vdW-DF2 gives CoMgO2 (R-3m) (at 6 GPa) a net spin moment of 0.8 μB per atom. DFT-PBEsol predicts that ErNi2Si2 (I4/mmm) (+3% biaxial strain in the (100) plane, other dimensions held) (remark: doubtful: the run may have ended in a false, metastable or unconverged electronic or spin state) has a net spin moment of 0.5 μB per atom.